First-principles data

## ordered Ga$_{0.6}$In$_{0.4}$Bi (I$\bar{4}$m2), (100) in-plane biaxial strain of +2.4%
LDA results
atomic volume: 33.9 Å^3/atom

## strontium palladium copper arsenide Sr$_{2}$PdCuAs$_{2}$ (P$\bar{6}$m2)
r2SCAN results
atomic volume: 23.1 Å^3/atom

## intermetallic MoV (Pm$\bar{3}$m)
HSEsol results
atomic volume: 13.8 Å^3/atom

## Sr4N2Se (Cmcm)
PET-OMat-S (machine-learned potential) results
atomic volume: 24.5 Å^3/atom

## MgCd$_{4}$Se$_{4}$S (P1)
HSE06 results
atomic volume: 27.7 Å^3/atom

## scandium hafnium oxide Sc$_{2}$HfO (Cmmm)
r²SCAN+rVV10 results
atomic volume: 17.1 Å^3/atom

## cadmium mercury zinc telluride Cd$_{3}$HgZn$_{2}$Te$_{6}$ (P3m1), at 1 GPa
PET-OMat-S (machine-learned potential) results
atomic volume: 33.3 Å^3/atom

## CdYAl (P63/mmc)
r2SCAN results
atomic volume: 22.9 Å^3/atom

## YHfB4 (P6/mmm), 1 + 1 superlattice
PBEsol results
atomic volume: 10.7 Å^3/atom

## Cu$_{2}$CdSiSTe$_{2}$Se (Cm)
r²SCAN+SOC results
atomic volume: 24.2 Å^3/atom

## NbSnS2Se2 (P-6m2), at 1 GPa
r²SCAN+D3(BJ) results
atomic volume: 21.6 Å^3/atom

## Mg$_{2}$HfS$_{3}$O (Cm)
PBEsol results
atomic volume: 20.6 Å^3/atom